bismuthinite (Bi2S3) (Pnma) by rev-vdW-DF2 → magnetic moment per atom 0.00 μB/atom
YPtAs (P63/mmc) by DFT (r2SCAN) → magnetic moment per atom 0.00 μB/atom
K2NaGaP2 (Ibam) by DFT (r2SCAN) → magnetic moment per atom 0.00 μB/atom
NbMn₂B₄ (Immm) by DFT (r2SCAN) → magnetic moment per atom 0.67 μB/atom
Ni₅Ge (Cmme) by DFT (r2SCAN) → magnetic moment per atom 0.00 μB/atom
Li₂RuO₃ (C2/m) by hybrid DFT (HSE06) → magnetic moment per atom 0.33 μB/atom
Rb₂AsS₃ (P2₁/c) by DFT (r2SCAN) → magnetic moment per atom 0.00 μB/atom
SmTl (P4/mmm) by r²SCAN+rVV10 (remark: 4f moments left out; the magnetic order is undecided) → magnetic moment per atom 0.00 μB/atom
Mn2P5O15 (P2/c) by r²SCAN+U (remark: the magnetic order is undecided) → magnetic moment per atom 0.41 μB/atom
ScZr₅N₆ (C2/m) by DFT (r2SCAN) → magnetic moment per atom 0.00 μB/atom
AgVCl₅ (P-1) by hybrid DFT (HSE06) (remark: the magnetic order is undecided) → magnetic moment per atom 0.14 μB/atom
Al₂Se₃ (R-3c) by DFT (r2SCAN) → magnetic moment per atom 0.00 μB/atom
Rb₂S₃ (Cmc2₁) by r²SCAN+rVV10 → magnetic moment per atom 0.00 μB/atom
Ba₃(BO₃)₂ (R-3c) by DFT (r2SCAN) → magnetic moment per atom 0.00 μB/atom
D8m W₅Si₃ by DFT (r2SCAN) → magnetic moment per atom 0.00 μB/atom
Mn₃Fe₄ (I4/mmm) by DFT (r2SCAN) (remark: the magnetic order is undecided) → magnetic moment per atom 0.54 μB/atom
Ca2Pd3Cu (R-3m) by DFT (r2SCAN) → magnetic moment per atom 0.00 μB/atom
Cs₃Mg₂H₇ (P2₁/m) by DFT (r2SCAN) → magnetic moment per atom 0.00 μB/atom
LiMgAs (P4/nmm) by r²SCAN+rVV10 → magnetic moment per atom 0.00 μB/atom
GeSe (Cmcm) by r²SCAN+rVV10 → magnetic moment per atom 0.00 μB/atom
Li₇Nb₁₂O₂₄ (P-1) by DFT (r2SCAN) (remark: the magnetic order is undecided) → magnetic moment per atom 0.05 μB/atom
ordered Hf₀.₈₇₅Ti₀.₁₂₅O₂ (P1) by hybrid DFT (HSE06) → magnetic moment per atom 0.00 μB/atom
TiCoPt (Pmmn) by DFT (r2SCAN) → magnetic moment per atom 0.00 μB/atom
NaBeAsO₄ (R3) by DFT (r2SCAN) → magnetic moment per atom 0.00 μB/atom